With PBEsol, we obtain for La2AsTe in R3m, no. 160 a lowest optical phonon at the zone centre (negative if imaginary) of 98.03 cm⁻¹, a resistivity from phonons at 300 K (in the basal plane) of 43.19 μΩ cm, a resistivity from phonons at 300 K (along c) of 161.6 μΩ cm, an electron-phonon coupling constant λ of 0.314 and an electrons' mean free path at 300 K of 4.604 nm.

With Tersoff (force field), we obtain for wurtzite SiGe in P63mc (at 1 GPa) a lowest optical phonon at the zone centre (negative if imaginary) of 126.2 cm⁻¹.

Calculations on HgCd4SSe4 in R3m with HSE06 yield a lowest optical phonon at the zone centre (negative if imaginary) of 22.12 cm⁻¹.

With r²SCAN+D3(BJ), we obtain for Li2H4O2BrI in Pmm2 (-1% uniaxial strain along [001]) a lowest optical phonon at the zone centre (negative if imaginary) of 45.19 cm⁻¹, a mean electronic relative permittivity of 3.031 and a long-wavelength refractive index (mean over directions) of 1.741.